According to PBE+D3(BJ)+SOC, SnS2 (tin(IV) sulfide) (Fd-3m, #227) (remark: doubtful: it includes the strain energy of another functional's geometry) has an E_form of -0.5 eV atom⁻¹. When SnS2 (P-3m1) is measured, the formation enthalpy is -167 kJ/mol (298 K).
According to optB88-vdW, VTa2NbO8 (Imm2, #44) (remark: doubtful: it includes the strain energy of another functional's geometry) has an E_form of -2.9 eV atom⁻¹.
According to PET-OMat-S (machine-learned potential), GeWSe4 (P2/m, #10) (remark: doubtful: it includes the strain energy of another functional's geometry) has an E_form of -0.2 eV atom⁻¹.
According to PBE+U, Ag2Cr9O19 (C2/m, #12) has an E_form of -1.8 eV atom⁻¹.
According to PBE+D3(BJ), Ga4TeSeS2 (P3m1, #156) has an E_form of -0.5 eV atom⁻¹.
At the DFT-PBEsol level, InGa2BN4 (P3m1, #156) shows an E_form of -0.2 eV atom⁻¹.
According to DFT-PBE, Sr2MoNbO6 (P4/mmm) (remark: doubtful: it includes the strain energy of another functional's geometry) has an E_form of -2.6 eV atom⁻¹.
According to DFT-PBE, cubic Mo4GaSe8 (remark: doubtful: it includes the strain energy of another functional's geometry) has an E_form of -0.6 eV atom⁻¹.
According to SevenNet-l3i5 (machine-learned potential), NbPbSi2Ge4 (Pm, #6) has an E_form of 0.2 eV atom⁻¹.
At the DFT (LDA) level, SnZn6O7 (Imm2) shows an E_form of -1.7 eV atom⁻¹.
At the revPBE level, TiAlO3 (R3c, #161) (remark: doubtful: it includes the strain energy of another functional's geometry) shows an E_form of -2.6 eV atom⁻¹.
At the TPSS level, TiNbSi4 (Amm2, #38) (remark: doubtful: it includes the strain energy of another functional's geometry) shows an E_form of -0.5 eV atom⁻¹.